Calculated properties

rev-vdW-DF2 gives the point defect O_i[0] in NbReS8W2 (space group Pmm2, orthorhombic) (simulation box of 24 atoms) a maximum atomic displacement in the host lattice of 0.113 angstrom.
PBE predicts that the point defect H_i[0] in GeSi11 (space group C2, monoclinic) (simulation box of 36 atoms) has a maximum atomic displacement in the host lattice of 0.487 angstrom.
r2SCAN gives the point defect O_i[0] in trisilver arsenate (space group P-43n, cubic) (simulation box of 32 atoms) a maximum atomic displacement in the host lattice of 0.320 angstrom.
r2SCAN predicts that a neutral C interstitial in MoSiC2 (space group P3m1) (32-atom cell) has a maximum atomic displacement in the host lattice of 0.740 angstrom.
PBEsol gives the point defect C_i[0] in CHfNZr (space group R3m, rhombohedral) (simulation box of 28 atoms) a maximum atomic displacement in the host lattice of 0.338 angstrom.
PBE gives a neutral Li interstitial in Ge2Si3 (space group Cm) (30-atom cell) a maximum atomic displacement in the host lattice of 0.104 angstrom.
r2SCAN gives the point defect La_i[0] in rocksalt lanthanum monoselenide (space group Fm-3m, cubic) (simulation box of 32 atoms) a maximum atomic displacement in the host lattice of 0.361 angstrom.
rVV10 predicts that the point defect Li_i[0] in orthorhombic palladium diselenide (space group Pbca, orthorhombic) (simulation box of 24 atoms) has a maximum atomic displacement in the host lattice of 0.302 angstrom.
PBEsol predicts that the point defect P_Au[0] (3-fold site) in Au2P2Pb (space group Cmcm, orthorhombic) (simulation box of 30 atoms) has a maximum atomic displacement in the host lattice of 0.116 angstrom.
PBE+D3(BJ) gives the point defect I_i[0] in GeI2Y2 (space group R-3m, rhombohedral) (simulation box of 35 atoms) a maximum atomic displacement in the host lattice of 2.478 angstrom.
PBEsol predicts that the point defect N_i[0] in F3Mg3N (space group Pm-3m, cubic) (simulation box of 28 atoms) has a maximum atomic displacement in the host lattice of 0.657 angstrom.
PBE+D3(BJ) predicts that the point defect Cu_i[0] in Ga3InS3Se (space group P3m1, trigonal) (simulation box of 32 atoms) has a maximum atomic displacement in the host lattice of 0.272 angstrom.
PBEsol gives the point defect Zr_i[0] in cubic perovskite barium zirconium oxide (simulation box of 40 atoms) a maximum atomic displacement in the host lattice of 0.518 angstrom.
PBEsol gives a neutral C interstitial in HfNi5 (space group F-43m) (24-atom cell) a maximum atomic displacement in the host lattice of 0.415 angstrom.
PBEsol predicts that the point defect O_i[0] in CNZr3 (space group R-3, rhombohedral) (simulation box of 30 atoms) has a maximum atomic displacement in the host lattice of 0.078 angstrom.
PBE+D3(BJ) gives the point defect Te_i[0] in Pt3Se4Te2 (space group P-3m1, trigonal) (simulation box of 36 atoms) a maximum atomic displacement in the host lattice of 0.830 angstrom.